According to GGA-PBEsol, Rb4PtPdC4 (P-3m1) (+3% biaxial strain in the (0001) plane) has a lowest optical phonon at the zone centre (negative if imaginary) of 32.05 cm⁻¹.

At the GGA-PBEsol level, Li2SeO4 (lithium selenate) (Cmcm) shows a lowest optical phonon at the zone centre (negative if imaginary) of 75.98 cm⁻¹, a mean electronic relative permittivity of 2.951 and a long-wavelength refractive index (mean over directions) of 1.718.